DFT results

Crystal & Space group & Functional & Remark & Lowest ω$_{opt}$(Γ) (< 0 if imaginary) [cm^-1] \\
\hline
Ba1 F1 Lu1 Te2 & P4/mmm & PET-MAD-S 1.6 (machine-learned potential) & - & 48.78 \\
Ge2 Hf1 O8 Zr1 & P$\bar{4}$2m & SevenNet-l3i5 (machine-learned potential) & - & -263.4 \\
B1 C1 Fe1 Hf1 & P4/nmm & PET-OMat-S (machine-learned potential) & not the ground state & 114.8 \\
RbMgSb & P4/nmm & PET-OMAD-S (machine-learned potential) & - & 62.69 \\
Ag1 Ca2 S4 Sc1 & P2/m & MACE-MPA-0 (machine-learned potential) & - & 43.98 \\
Al4 As4 P1 Sb1 & Imm2 & MACE-MPA-0 (machine-learned potential) & - & 18.64 \\
Ba1 Ca1 P2 Se3 Te3 & P1 & PET-MAD-S 1.6+D3(BJ) (machine-learned potential) & - & 51.91 \\
InLaPd2 & R-3m & PET-MAD-S 1.6 (machine-learned potential) & - & 67.05 \\